DFT results

Within r2SCAN, Dy2CuS (space group Cmcm) is found to have a volumetric mass density of 8.22 g cm⁻³, a decomposition energy ΔE_d (compound minus competing phases) of -8 meV/atom and a Fermi-level density of states of 0.47 per eV per atom.